Calculations on Cs2CuInCl6 (space group R3m) with the Bethe-Salpeter equation (on r2SCAN's bands) yield an E$_{b}$^BSE (lowest singlet exciton) of 0.483 eV, a first bright exciton energy above S$_{1}$ of 0.000 meV, a total oscillator strength of the lowest bright exciton of 0.30 per nm³ and a polarization-maximized oscillator strength of the lowest bright excitonic transition of 0.5 per nm³.

Calculations on monoclinic AlK$_{3}$O$_{3}$ (space group C2/m, No. 12) with DFT-HSE06 yield a calculated E$_{gap}$ of 4.60 eV.